{"compound": "silicon", "system": "substitutional aluminum dopant next to a substitutional tellurium dopant (Al_Si–Te_Si), charge 0, spin 1/2, about C3v symmetry, nucleus: Te with 3 Si at 2.62 Å and 1 Al at 2.69 Å, part of the defect, 2.62 Å from the atom with the most spin", "method": "PBEsol on HSE06 geometries", "remark": "the cell is far too small for this state; the isotropic part lacks core polarization; in a test radical the isotropic part was over 25% off the all-electron value", "¹²⁵Te isotropic hyperfine coupling constant A_iso [MHz]": -1869, "anisotropic ¹²⁵Te hyperfine constant b (A∥ = a + 2b) [MHz]": -18.5}
{"compound": "bixbyite indium oxide", "system": "tellurium on the oxygen site (Te_O), charge +1, spin 1/2, about C1 symmetry, nucleus: Te with 1 O at 2.25 Å and 4 In at 2.55 to 3.06 Å, part of the defect and with the most spin", "method": "r2SCAN on HSE06 geometries", "remark": "this charge is never the stable one; the isotropic part lacks core polarization; in a test radical the isotropic part was over 25% off the all-electron value", "¹²⁵Te isotropic hyperfine coupling constant A_iso [MHz]": -1439, "anisotropic ¹²⁵Te hyperfine constant b (A∥ = a + 2b) [MHz]": -381}
{"compound": "gallium arsenide", "system": "tellurium on the arsenic site next to a gallium vacancy (Te_As–V_Ga), charge 0, spin 1, about C3v symmetry, nucleus: Te with 3 Ga at 2.64 Å, part of the defect, 3.68 Å from the atom with the most spin", "method": "DD-PBE0 on HSE06 geometries", "remark": "the ground state is unsure; probably depends on the cell's size; rough, as it's sensitive to the k-mesh; the isotropic part lacks core polarization", "¹²⁵Te isotropic hyperfine coupling constant A_iso [MHz]": 27.5, "anisotropic ¹²⁵Te hyperfine constant b (A∥ = a + 2b) [MHz]": 4.58}